First-principles data

tetragonal LiPd2CuH (P4/mmm) by PBEsol => electron-phonon resistivity at 300 K along the direction of highest conductivity 6.13 micro-ohm cm, ρ_max/ρ_min over crystal directions 1.04, Ziman resistivity ρe-ph at T = 77 K 0.85 micro-ohm cm, phonon-limited (1/ρ)(dρ/dT) at T = 300 K 0.43 % per K, τ_Drude(300 K) 24.5 fs, DFT-PBEsol intraband plasma frequency 5.68 eV
trigonal TlTiTaSe4 (P3m1) by PBEsol => electron-phonon resistivity at 300 K along the direction of highest conductivity 68.51 micro-ohm cm, ρ_max/ρ_min over crystal directions 22.97, ρ(300 K) for 8 nm × 8 nm wire 85.6 micro-ohm cm
CaCo2B2 (I4/mmm) by PBEsol => electron-phonon resistivity at 300 K along the direction of highest conductivity 18.43 micro-ohm cm, ρ_max/ρ_min over crystal directions 1.98, ρ(300 K) for 8 nm × 8 nm wire 44.2 micro-ohm cm
trigonal Sr2N (strontium subnitride) (P-3m1) by PBEsol => electron-phonon resistivity at 300 K along the direction of highest conductivity 5.88 micro-ohm cm, ρ_max/ρ_min over crystal directions 10.57, Ziman resistivity ρe-ph at T = 77 K 1.10 micro-ohm cm, phonon-limited (1/ρ)(dρ/dT) at T = 300 K 0.39 % per K, τ_Drude(300 K) 87.2 fs, DFT-PBEsol intraband plasma frequency 2.58 eV
Pd2InSb (P-6m2) by PBEsol => electron-phonon resistivity at 300 K along the direction of highest conductivity 11.19 micro-ohm cm, ρ_max/ρ_min over crystal directions 2.63, Ziman resistivity ρe-ph at T = 77 K 3.01 micro-ohm cm, phonon-limited (1/ρ)(dρ/dT) at T = 300 K 0.34 % per K, τ_Drude(300 K) 8.2 fs, DFT-PBEsol intraband plasma frequency 6.52 eV
B19 Mg0.5Cd0.5 by PBEsol => electron-phonon resistivity at 300 K along the direction of highest conductivity 5.36 micro-ohm cm, ρ_max/ρ_min over crystal directions 1.47, Ziman resistivity ρe-ph at T = 77 K 1.21 micro-ohm cm, phonon-limited (1/ρ)(dρ/dT) at T = 300 K 0.35 % per K, τ_Drude(300 K) 15.7 fs, DFT-PBEsol intraband plasma frequency 6.98 eV
hexagonal SrPtP (P-6m2) by PBEsol => electron-phonon resistivity at 300 K along the direction of highest conductivity 19.31 micro-ohm cm, ρ_max/ρ_min over crystal directions 12.88, Ziman resistivity ρe-ph at T = 77 K 4.98 micro-ohm cm, phonon-limited (1/ρ)(dρ/dT) at T = 300 K 0.36 % per K, τ_Drude(300 K) 6.9 fs, DFT-PBEsol intraband plasma frequency 5.05 eV
Pd4Be3 (P4/mmm) by PBEsol => electron-phonon resistivity at 300 K along the direction of highest conductivity 4.99 micro-ohm cm, ρ_max/ρ_min over crystal directions 1.03, Ziman resistivity ρe-ph at T = 77 K 0.67 micro-ohm cm, phonon-limited (1/ρ)(dρ/dT) at T = 300 K 0.40 % per K, τ_Drude(300 K) 23.7 fs, DFT-PBEsol intraband plasma frequency 6.38 eV
tetragonal Ca2YbIn2H2 (I4/mmm) by PBEsol => electron-phonon resistivity at 300 K along the direction of highest conductivity 21.61 micro-ohm cm, ρ_max/ρ_min over crystal directions 4.44, Ziman resistivity ρe-ph at T = 77 K 6.62 micro-ohm cm, phonon-limited (1/ρ)(dρ/dT) at T = 300 K 0.34 % per K
blue gold (AuIn2) by PBEsol => electron-phonon resistivity at 300 K along the direction of highest conductivity 7.71 micro-ohm cm, ρ_max/ρ_min over crystal directions 1.00, Ziman resistivity ρe-ph at T = 77 K 1.65 micro-ohm cm, phonon-limited (1/ρ)(dρ/dT) at T = 300 K 0.34 % per K, τ_Drude(300 K) 11.6 fs, DFT-PBEsol intraband plasma frequency 7.39 eV
L12 yttrium trialuminide by PBEsol => electron-phonon resistivity at 300 K along the direction of highest conductivity 8.24 micro-ohm cm, ρ_max/ρ_min over crystal directions 1.00, Ziman resistivity ρe-ph at T = 77 K 0.86 micro-ohm cm, phonon-limited (1/ρ)(dρ/dT) at T = 300 K 0.39 % per K, τ_Drude(300 K) 17.6 fs, DFT-PBEsol intraband plasma frequency 5.81 eV
hexagonal Sc4AgC2I (P-6m2) by PBEsol => electron-phonon resistivity at 300 K along the direction of highest conductivity 43.76 micro-ohm cm, ρ_max/ρ_min over crystal directions 3.80, Ziman resistivity ρe-ph at T = 77 K 6.40 micro-ohm cm, phonon-limited (1/ρ)(dρ/dT) at T = 300 K 0.42 % per K, τ_Drude(300 K) 15.5 fs, DFT-PBEsol intraband plasma frequency 2.33 eV
Li3PbSn2 (P4/mmm) by r²SCAN => electron-phonon resistivity at 300 K along the direction of highest conductivity 9.37 micro-ohm cm, ρ_max/ρ_min over crystal directions 2.28, electrical resistivity due to phonon scattering at 77 K, calculated with Ziman's formula and the r2SCAN functional 2.39 micro-ohm cm, temperature coefficient of resistivity (TCR) due to electron-phonon scattering at 300 K, calculated with r2SCAN 0.347 % per K, Drude momentum relaxation time at T = 300 K calculated with r²SCAN 5.9 fs, plasma energy ħω_p (r2SCAN) 8.48 eV
SrCaN (R3m) by r²SCAN => electron-phonon resistivity at 300 K along the direction of highest conductivity 6.71 micro-ohm cm, ρ_max/ρ_min over crystal directions 18.09, electrical resistivity due to phonon scattering at 77 K, calculated with Ziman's formula and the r2SCAN functional 1.12 micro-ohm cm, temperature coefficient of resistivity (TCR) due to electron-phonon scattering at 300 K, calculated with r2SCAN 0.40 % per K, Drude momentum relaxation time at T = 300 K calculated with r²SCAN 67.8 fs, plasma energy ħω_p (r2SCAN) 2.71 eV
NaCl-type thorium mononitride by PBEsol => electron-phonon resistivity at 300 K along the direction of highest conductivity 12.20 micro-ohm cm, ρ_max/ρ_min over crystal directions 1.00, Ziman resistivity ρe-ph at T = 77 K 1.28 micro-ohm cm, phonon-limited (1/ρ)(dρ/dT) at T = 300 K 0.41 % per K, τ_Drude(300 K) 9.0 fs, DFT-PBEsol intraband plasma frequency 6.67 eV
LaIrSb2 (P4/nmm) by r²SCAN => electron-phonon resistivity at 300 K along the direction of highest conductivity 29.18 micro-ohm cm, ρ_max/ρ_min over crystal directions 2.12, electrical resistivity due to phonon scattering at 77 K, calculated with Ziman's formula and the r2SCAN functional 6.80 micro-ohm cm, temperature coefficient of resistivity (TCR) due to electron-phonon scattering at 300 K, calculated with r2SCAN 0.349 % per K, Drude momentum relaxation time at T = 300 K calculated with r²SCAN 9.6 fs, plasma energy ħω_p (r2SCAN) 3.80 eV
HfCuSi2 (P4/nmm) by PBEsol => electron-phonon resistivity at 300 K along the direction of highest conductivity 17.12 micro-ohm cm, ρ_max/ρ_min over crystal directions 1.62, ρ(300 K) for 8 nm × 8 nm wire 34.4 micro-ohm cm
hexagonal RhSn (P-62m) by r²SCAN => electron-phonon resistivity at 300 K along the direction of highest conductivity 2.29 micro-ohm cm, ρ_max/ρ_min over crystal directions 19.35, electrical resistivity due to phonon scattering at 77 K, calculated with Ziman's formula and the r2SCAN functional 1.13 micro-ohm cm, temperature coefficient of resistivity (TCR) due to electron-phonon scattering at 300 K, calculated with r2SCAN 0.35 % per K, Drude momentum relaxation time at T = 300 K calculated with r²SCAN 27.6 fs, plasma energy ħω_p (r2SCAN) 5.34 eV
tetragonal LuSbTe (P4/nmm) by PBEsol => electron-phonon resistivity at 300 K along the direction of highest conductivity 14.36 micro-ohm cm, ρ_max/ρ_min over crystal directions 10.11, ρ(300 K) for 8 nm × 8 nm wire 46.9 micro-ohm cm
tetragonal CuAu2 (I4/mmm) by PBEsol => electron-phonon resistivity at 300 K along the direction of highest conductivity 3.06 micro-ohm cm, ρ_max/ρ_min over crystal directions 1.04, Ziman resistivity ρe-ph at T = 77 K 0.64 micro-ohm cm, phonon-limited (1/ρ)(dρ/dT) at T = 300 K 0.345 % per K, τ_Drude(300 K) 23.3 fs, DFT-PBEsol intraband plasma frequency 8.24 eV
tetragonal ThMgSn (I4/mmm) by PBEsol => electron-phonon resistivity at 300 K along the direction of highest conductivity 18.30 micro-ohm cm, ρ_max/ρ_min over crystal directions 2.74, Ziman resistivity ρe-ph at T = 77 K 4.39 micro-ohm cm, phonon-limited (1/ρ)(dρ/dT) at T = 300 K 0.35 % per K, τ_Drude(300 K) 19.9 fs, DFT-PBEsol intraband plasma frequency 3.26 eV
orthorhombic TaPt2 (Immm) by r²SCAN => electron-phonon resistivity at 300 K along the direction of highest conductivity 8.06 micro-ohm cm, ρ_max/ρ_min over crystal directions 4.98, electrical resistivity due to phonon scattering at 77 K, calculated with Ziman's formula and the r2SCAN functional 2.52 micro-ohm cm, temperature coefficient of resistivity (TCR) due to electron-phonon scattering at 300 K, calculated with r2SCAN 0.351 % per K, Drude momentum relaxation time at T = 300 K calculated with r²SCAN 9.4 fs, plasma energy ħω_p (r2SCAN) 6.15 eV
cubic Tb3InN (Pm-3m) by PBEsol => electron-phonon resistivity at 300 K along the direction of highest conductivity 24.05 micro-ohm cm, ρ_max/ρ_min over crystal directions 1.00, Ziman resistivity ρe-ph at T = 77 K 3.87 micro-ohm cm, phonon-limited (1/ρ)(dρ/dT) at T = 300 K 0.38 % per K, τ_Drude(300 K) 18.7 fs, DFT-PBEsol intraband plasma frequency 3.30 eV
hexagonal ScPt2Ga (P63/mmc) by PBEsol => electron-phonon resistivity at 300 K along the direction of highest conductivity 21.82 micro-ohm cm, ρ_max/ρ_min over crystal directions 1.82, Ziman resistivity ρe-ph at T = 77 K 4.60 micro-ohm cm, phonon-limited (1/ρ)(dρ/dT) at T = 300 K 0.35 % per K, τ_Drude(300 K) 8.6 fs, DFT-PBEsol intraband plasma frequency 4.71 eV
V2ZnC MAX phase by PBEsol => electron-phonon resistivity at 300 K along the direction of highest conductivity 48.01 micro-ohm cm, ρ_max/ρ_min over crystal directions 1.08, Ziman resistivity ρe-ph at T = 77 K 5.71 micro-ohm cm, phonon-limited (1/ρ)(dρ/dT) at T = 300 K 0.40 % per K, τ_Drude(300 K) 18.2 fs, DFT-PBEsol intraband plasma frequency 2.33 eV
AgGaAl6 (R-3m) by PBEsol => electron-phonon resistivity at 300 K along the direction of highest conductivity 5.85 micro-ohm cm, ρ_max/ρ_min over crystal directions 1.36, ρ(300 K) for 8 nm × 8 nm wire 11.9 micro-ohm cm
Mo2N (P63/mmc) by PBEsol => electron-phonon resistivity at 300 K along the direction of highest conductivity 24.79 micro-ohm cm, ρ_max/ρ_min over crystal directions 1.16, Ziman resistivity ρe-ph at T = 77 K 2.83 micro-ohm cm, phonon-limited (1/ρ)(dρ/dT) at T = 300 K 0.40 % per K, τ_Drude(300 K) 6.0 fs, DFT-PBEsol intraband plasma frequency 5.47 eV
Zr6TcSb2 (P-62m) by PBEsol => electron-phonon resistivity at 300 K along the direction of highest conductivity 69.70 micro-ohm cm, ρ_max/ρ_min over crystal directions 5.26, Ziman resistivity ρe-ph at T = 77 K 28.16 micro-ohm cm, phonon-limited (1/ρ)(dρ/dT) at T = 300 K 0.351 % per K, τ_Drude(300 K) 4.5 fs, DFT-PBEsol intraband plasma frequency 2.68 eV
rhombohedral PdGaO2 (R-3m) by PBEsol => electron-phonon resistivity at 300 K along the direction of highest conductivity 3.36 micro-ohm cm, ρ_max/ρ_min over crystal directions 19.65, Ziman resistivity ρe-ph at T = 77 K 0.76 micro-ohm cm, phonon-limited (1/ρ)(dρ/dT) at T = 300 K 0.40 % per K, τ_Drude(300 K) 67.6 fs, DFT-PBEsol intraband plasma frequency 3.84 eV
Ti7C (P3m1) by PBEsol => electron-phonon resistivity at 300 K along the direction of highest conductivity 52.29 micro-ohm cm, ρ_max/ρ_min over crystal directions 6.68, Ziman resistivity ρe-ph at T = 77 K 11.36 micro-ohm cm, phonon-limited (1/ρ)(dρ/dT) at T = 300 K 0.37 % per K, τ_Drude(300 K) 6.8 fs, DFT-PBEsol intraband plasma frequency 3.13 eV
Ti2PbC MAX phase by r²SCAN => electron-phonon resistivity at 300 K along the direction of highest conductivity 14.77 micro-ohm cm, ρ_max/ρ_min over crystal directions 3.87, electrical resistivity due to phonon scattering at 77 K, calculated with Ziman's formula and the r2SCAN functional 2.22 micro-ohm cm, temperature coefficient of resistivity (TCR) due to electron-phonon scattering at 300 K, calculated with r2SCAN 0.41 % per K, Drude momentum relaxation time at T = 300 K calculated with r²SCAN 12.4 fs, plasma energy ħω_p (r2SCAN) 4.49 eV
hexagonal Zr6AgBi2 (P-62m) by PBEsol => electron-phonon resistivity at 300 K along the direction of highest conductivity 30.10 micro-ohm cm, ρ_max/ρ_min over crystal directions 5.52, Ziman resistivity ρe-ph at T = 77 K 12.08 micro-ohm cm, phonon-limited (1/ρ)(dρ/dT) at T = 300 K 0.352 % per K, τ_Drude(300 K) 8.9 fs, DFT-PBEsol intraband plasma frequency 2.88 eV